First-principles data

Fe3CoNi2 (space group Pmmm) / MEAM (force field) / incompressibility 193 GPa
Cu2Si (space group Fm-3m, No. 225) / HSE06 hybrid DFT / incompressibility 112 GPa
Hg3Zn5S8 (space group P3m1) / DFT (PBEsol) / incompressibility 69 GPa
ordered Mg0.4Zn0.6Se0.6Te0.4 (space group Cm, No. 8) / DFT (PBEsol) / incompressibility 51 GPa
Rb2K2OBr2 (space group I4/mmm, No. 139) / BLYP+D3 / incompressibility 18 GPa
InGaAlP3 (space group Cc, No. 9) / MACE-MPA-0 (machine-learned potential) / incompressibility 83 GPa
Al2NP (space group R3m) / DFT (PBEsol) / incompressibility 112 GPa
Zn4Se3SF4 (space group P1, No. 1) / DFT (PBEsol) / incompressibility 15 GPa
TlCdBiCl6 (space group P312) / DFT (PBEsol) / incompressibility 17 GPa
In2Ga3N3As2 (space group R3m, No. 160) / DFT (PBEsol) / incompressibility 96 GPa
Fe2Pd3Cu (space group P4/mmm, No. 123) / DFT (PBEsol) / incompressibility 190 GPa
Hf4Ta4Se3S (space group I4mm) / rVV10 / incompressibility 75 GPa
Lu2ZrN3 (space group P-3m1, No. 164) / HSE06 hybrid DFT / incompressibility 214 GPa
Ca4Al3GaAs4O4 (space group P1) / MACE-MPA-0 (machine-learned potential) / incompressibility 64 GPa
Be2Cd3S3Se2 (space group R3m) / DFT (PBEsol) / incompressibility 62 GPa
Ge2SO3 (space group P21) / SevenNet-0 (machine-learned potential) / incompressibility 22 GPa